Calculated properties

When MgLuAlO4 in Imma (+2% uniaxial strain along [010], other dimensions held) is calculated with PBEsol, the E_strained − E_unstrained is 3.564 meV per atom and the uniaxial stress (+ tensile, − compressive) is 4.868 GPa.

We ran PBEsol on tetragonal LaVO4 in I41/amd (+3% uniaxial strain along [001], other dimensions held) and found that its E_strained − E_unstrained is 10.89 meV per atom and its uniaxial stress (+ tensile, − compressive) is 7.764 GPa.

When SrRu2S4O2 in #5 (under biaxial strain of -2% in the (001) plane) is calculated with MACE-MPA-0 (machine-learned potential) (remark: doubtful: it relaxed to a cell whose proportions differ from the given one's by over 8%), the E_strained − E_unstrained is 0.866 meV per atom and the avg. in-plane stress (+ = tension) is -0.209 GPa.

We ran r²SCAN+rVV10 on In2AlBAs4 in #38 (under biaxial strain of +2.25% in the (001) plane) and found that its E_strained − E_unstrained is 7.405 meV per atom and its avg. in-plane stress (+ = tension) is 2.249 GPa.

When Sn3Si2Ge in Imm2 (-1% biaxial strain in the (001) plane) is calculated with LDA, the E_strained − E_unstrained is 1.938 meV per atom and the avg. in-plane stress (+ = tension) is -1.187 GPa.

When HfTi3Si2C6 in P3m1 (-1.5% biaxial strain in the (0001) plane) is calculated with r²SCAN-L, the E_strained − E_unstrained is 6.244 meV per atom and the avg. in-plane stress (+ = tension) is -5.185 GPa.

We ran PBEsol on MgCdZn2O4 in #119 (under biaxial strain of +2% in the (001) plane) and found that its E_strained − E_unstrained is 4.671 meV per atom and its avg. in-plane stress (+ = tension) is 3.830 GPa.

When α-Al4SiC4 (+2% uniaxial deformation along [1-100]) is calculated with MS2, the E_strained − E_unstrained is 4.446 meV per atom and the uniaxial stress (+ tensile, − compressive) is 6.401 GPa.

When Hg2Zn4S5Se in #160 (under biaxial strain of +1% in the (0001) plane) is calculated with PBEsol, the E_strained − E_unstrained is 1.544 meV per atom and the avg. in-plane stress (+ = tension) is 1.133 GPa.

We ran LDA on tetragonal PbTiO3 in #99 (under +1.2% shear between [100] and [001]) (remark: doubtful: it relaxed to a cell whose proportions differ from the given one's by over 8%) and found that its E_strained − E_unstrained is 0.335 meV per atom and its σ_shear is 0.781 GPa.

We ran PBEsol on GaBP2 in P3m1 (+1.5% biaxial strain in the (0001) plane) and found that its E_strained − E_unstrained is 5.378 meV per atom and its avg. in-plane stress (+ = tension) is 3.616 GPa.

We ran r2SCAN on RbSiH2 in #5 (under biaxial strain of +2% in the (100) plane) and found that its E_strained − E_unstrained is 1.158 meV per atom and its avg. in-plane stress (+ = tension) is 0.381 GPa.